Within HSE06, intermetallic Au2AgPdIn2 [C2] (remark: doubtful: the cells may differ in a second way, such as a distortion that only some of them made, so their differences needn't come from the stated change) is found to have a lowest optical phonon at the zone centre (negative if imaginary) of 44.32 cm⁻¹.
Cu2Y2Zn2As3P [Cm] was studied in GAM, where its lowest optical phonon at the zone centre (negative if imaginary) equals 41.27 cm⁻¹.